First-principles data

With optB88-vdW//rev-vdW-DF2, we obtain for surface decomposition of CH<sub>3</sub>C(CH<sub>2</sub>)NCHCHN* to CH<sub>2</sub>C(CH<sub>2</sub>)NCHCHN* + H* on the Al termination of NiAl(100) (remark: not checked against measurements) a ΔE of reaction with adsorbates at infinite separation of -0.46 eV.